First-principles data

According to HSE06 on r²SCAN+rVV10 geometries, polar orthorhombic (Pca21) HfO2 with Sc on 12.5% of the cation sites and compensating vacancies on 3.12% of the O sites (uniform switching through the tetragonal structure, (111) film, ε_biax = +2%, one quasirandom Hf28Sc4O62 cell) (remark: the tetragonal structure is distorted) has a calculated E_g (at the transition state) of 5.71 eV. According to PBEsol on r²SCAN+rVV10 geometries, (001)-oriented polar orthorhombic HfO2 (space group Pca2_1) between short-circuited titanium-terminated TiN(111) electrodes (8 cation planes thick, rock-salt TiN strained to fit the film, abrupt single-domain model, polarization counted from cubic fluorite, with 1/2 O removed for each outermost cation at its top interface, polarized toward the top interface) (remark: the same calculation in HSE06 missed its lab check; electrons in the film probably pin an interface's barrier) has an electron barrier height for polarization directed away from the interface of 0.84 eV, an n-type Schottky barrier with polarisation pointing towards the interface of 0.35 eV, a hole Schottky barrier height with polarization pointing away from the interface of 3.50 eV and a hole Schottky barrier height with polarization pointing toward the interface of 3.99 eV. At the r²SCAN molecular dynamics level, the recoil ejection of P from the surface of clean InP(110) surface (θ = 25° from the outward normal, φ random over open azimuths, P with 3 P-In surface bonds sitting 0.01 Å beneath the highest atom, E_R = 7.278 eV, 1.47 nm² cell, T = 0 K, one trajectory) shows an increase in potential energy at t = 9.49 fs of 0.85 eV, an increase in potential energy at t = 18.42 fs of 2.14 eV, an increase in potential energy at t = 28.58 fs of 3.32 eV, an increase in potential energy at t = 42.19 fs of 4.05 eV, an increase in potential energy at t = 57.36 fs of 4.46 eV and an increase in potential energy at t = 79.19 fs of 4.75 eV. According to r²SCAN on HSE06 geometries, a Be atom occupying a Ga lattice site neighboring a F atom occupying an O lattice site (BeGa–FO) in β-gallium oxide (charge +1, spin 1/2, on the Ga site with 4 O at a mean 1.84 Å and the O site with 3 Ga at a mean 1.91 Å, about C1 symmetry, nucleus: Ga with 4 O at 1.81 to 1.93 Å, 1.93 Å from the atom with the most spin) has a nuclear quadrupole coupling constant (NQCC) of gallium-69 of 27.7 MHz and a N↑ − N↓ in the atom's Voronoi cell of -0.007 electrons. According to DFT-PBEsol, the band of the bend of NH bonded to two Si (the highest in wavenumber of 3 such; one mode per cell) at the reacting site after the step N-H* + HfBr4 → N-HfBr3* + HBr on β-Si3N4(0001) (NH2: 6.0 nm⁻², NH: 6.0 nm⁻²) (supercell cross-section 1.5 nm²) (remark: not checked against measurements; the product may have lower forms; rough, from few k-points) has a total in-plane IR intensity per cell (both components added) of 370 km/mol. According to DFT-r2SCAN, an As atom occupying a N lattice site neighboring a B atom occupying a Ga lattice site (AsN–BGa) in gallium nitride (charge +1, Cs symmetry, local vibrational mode: the 2nd highest of 7) has a harm. freq. of 805 cm⁻¹ and a harmonic vibrational frequency with the defect's ¹¹B replaced by ¹⁰B of 828 cm⁻¹. At the DFT-r2SCAN level, an extra Mo atom in amorphous Y2O3 (charge +1, mean over cells' lowest sites) (remark: this method missed its lab check; a learned potential made the glass) shows a distance from Mo to its nearest neighbor of 2.04 Å. According to ωB97M-V//ωB97X-D3(BJ), gaseous ScCp2 has a ground-state spin multiplicity of 2. According to rev-vdW-DF2, AlH(CH3)2/RuAl(100) (Al termination, CH3 precoverage 6.5 nm⁻²) (cell cross-section 1.07 nm^2) has a shortest adsorbate-surface Al-Al bond length of 2.63 Å, a shortest interfacial Al–Ru bond, adsorbate Al to surface Ru of 2.79 Å, a shortest interfacial C–Al bond, adsorbate C to surface Al of 2.26 Å, a shortest interfacial H–Al bond, adsorbate H to surface Al of 1.67 Å, a longest intra-adsorbate Al-C bond length of 2.08 Å and an intramolecular Al–H bond length of the adsorbed species of 1.75 Å. At the rev-vdW-DF2 level, CH3CHCHC adsorbed on Al/Cu-terminated θ-CuAl2(101) (remark: this method missed its lab check) shows a formation energy w.r.t. CH4(g) + H2(g) of 4.31 eV. According to G0W0@ωB97X-D3(BJ)//ωB97X-D3(BJ), gaseous FeCl2 (name: iron dichloride) (remark: not checked against measurements) has an ionization energy of occupied level 13, counted from the highest, degenerate levels grouped of 24.6 eV and an ionization energy of occupied level 14, counted from the highest, degenerate levels grouped of 24.9 eV. At the LAK on r²SCAN geometries level, V-doped ZnO (P63mc, 1.39% of Zn sites substituted, 5.9×10²⁰ cm⁻³) (non-SOC calculation, ordered array of neutral impurities, host at its undoped r2SCAN lattice constants) (remark: not checked against measurements) shows a calculated V d in-gap level position (majority spin, mean) relative to the valence band maximum of 1.20 eV, a calculated low-energy edge of the majority-spin vanadium d level in the forbidden gap, referenced to the valence band top of 1.19 eV, a calculated top of the majority-spin V d impurity band in the band gap, measured from the valence band maximum of 1.20 eV, an occupation of the majority-spin V d level in the band gap of 100 % and a V site-projected fraction of the majority-channel V d-like gap level of 80 %. At the binary-encounter-Bethe (BEB) theory on G0W0 levels//ωB97X-D3(BJ) level, gaseous SnH3(OH) (name: trihydrido(hydroxo)tin) (remark: not checked against measurements) shows a position of the maximum in the electron ionisation cross-section of 70 eV. According to TASK on r²SCAN+rVV10 geometries, (001)-oriented polar orthorhombic Hf0.5Zr0.5O2 (space group Pca2_1) between short-circuited titanium-terminated TiN(111) electrodes (thickness 8 cation planes, ordered alloy, NaCl-type TiN strained to the film, abrupt single-domain model, cubic fluorite as the polarization reference, top interface with 1/6 additional O per outermost cation, polarization up (toward the top)) (remark: the same calculation in HSE06 missed its lab check; sensitive to spin) has an n-type Schottky barrier with polarisation pointing towards the interface of 0.90 eV. At the DD-r²SCAN level, a Cr atom occupying a Sn lattice site (CrSn) in cassiterite (tin dioxide) (total magnetic moment 1 μB for q = +1 and 2 μB for q = 0) (remark: the spin is unsure; such values missed their lab check) shows a vertical photoluminescence energy for electron capture at charge +1 of 2.51 eV and an E_abs for hole photoemission to the valence band from q = +1 (vertical) of 1.48 eV. At the LAK with a full core hole on r²SCAN geometries level, an O atom (neighbours Zn at 1.94 Å (which has 4 O), Zn at 1.95 Å (4 O), Zn at 2.01 Å (4 O), In at 2.11 Å (6 O)) in a-InGaZnO4 model prepared by cooling at 3 K/ps (pristine, quenched model 7, 1 eV broadening, energies calibrated against the measured ZnO peak) (remark: such values missed their lab check; a learned potential made the glass) shows an oxygen K-edge XAS onset (0.25 Mb cross-section threshold) of 532.51 eV, a centroid energy of the O K-edge absorption spectrum between 528 and 548 eV of 538.56 eV, an O K-edge NEXAFS peak position (1st of 2) of 535.7 eV and an E_peak (O K-edge XAS, 2nd of 2 peaks) of 539.4 eV. According to RPBE//rev-vdW-DF2, the reaction Al(C2H5)3* → Al(C2H5)2* + C2H5* on Al/Ni-terminated NiAl(110) precovered with 1.2 iPr-dad per nm² (1.64 nm² cell, iPr-dad: 1,4-diisopropyl-1,4-diazabutadiene) (remark: no saddle, and the path may rise further) has an apparent activation energy along the proposed path, relative to the reactant in the gas phase of 1.14 eV. At the rev-vdW-DF2//r²SCAN+rVV10 level, GaEt3 adsorbed on bare Cu2O(111) (coverage 0.81 per nm², reacted: split into GaC4H10 (on O) and CuC2H5O (with CuO from the surface, unbound), 1 Ga-C bond opened) (remark: not checked against measurements; other products may be lower) shows a reactive chemisorption energy, gas-phase reference (negative = exothermic) of -2.51 eV. At the DFT-r2SCAN level, Cd migration by the vacancy mechanism in ZrC (Fm-3m) (on C's site, paired with a vacancy of C, rich limits set by the pure elements or spontaneous vacancies, ignoring other compounds) (remark: this method missed its lab check; diffusion in real samples may be far faster) shows a diffusion activation energy at the equilibrium vacancy concentration under Zr-rich conditions of 3.27 eV and a diffusion activation energy at the equilibrium vacancy concentration under C-rich conditions of 4.41 eV. At the optB88-vdW//rev-vdW-DF2 level, the formation of adsorbed Cp and SiI3 from adsorbed cyclo[CH(SiI3)CHCHCHCH] on silicon-terminated hexagonal MoSi2(10-11) (remark: the same calculation in rev-vdW-DF2 missed its lab check) shows an intrinsic activation energy of the surface step, from the adsorbed reactant of 1.15 eV and a transition-state energy referenced to the vapour-phase reactant of -0.55 eV. At the r²SCAN ΔSCF on r²SCAN+rVV10 geometries level, a C atom (bonded to H, 2 C and Mo, and to Mo of the surface; one of 2 alike) of intact adsorbed Mo(C6H6)2 on bare Mo(110) surface (adsorbate coverage of 0.89 per nm²) (remark: not checked against measurements; partly dissociated, with a bond stretched by over 18%) shows a core-level C 1s binding-energy shift (relative to C bonded to H, 2 C and Mo in gaseous Mo(C6H6)2, after adding the adsorbate-free surface's work function) of -0.98 eV, an initial-state part of the C 1s shift (relative to C bonded to H, 2 C and Mo in gaseous Mo(C6H6)2, after adding the adsorbate-free surface's work function) of 1.36 eV and a final-state (screening) part of the C 1s shift (relative to C bonded to H, 2 C and Mo in gaseous Mo(C6H6)2, after adding the adsorbate-free surface's work function) of -2.34 eV. At the LAK on r²SCAN geometries level, an O atom (bonded to 2 In and 2 Zn; 2.83 Å from the defect) at interstitial H (charge -1; as H on metal; nearest metals Zn at 1.6 Å, Zn at 1.7 Å, Zn at 2.7 Å, In at 2.9 Å and Zn at 3.2 Å) in amorphous In-Zn-O with In:Zn = 1:3 (remark: such values missed their lab check; a learned potential made the glass; usually not the lowest form at this charge; includes a lasting rearrangement of the glass) shows a nuclear quadrupole coupling constant C_Q of ¹⁷O of 4.05 MHz. At the DFT-HSE06 level, a C atom occupying an Al lattice site (CAl) in sapphire (alumina) (total magnetic moment 0 μB for q = +1 and 1 μB for q = 0) shows a (+/0) level relative to the valence band maximum of 4.75 eV and a (+/0) level's depth below the conduction band minimum of 3.36 eV. At the DFT-r2SCAN level, a Si dangling bond (backed by two Si and one O) with added H near the interface of Al-doped HfO2/SiO2 on Si(001) (d = 0.5 Å into Si, interface 4: lower Si(001)/SiO2) (remark: one site in one model; a lower structure may be missing; the same calculation in HSE06 missed its lab check) shows a ΔE_pass (molecular H2 reference, E_F at Si midgap, negative if exothermic) of -1.33 eV.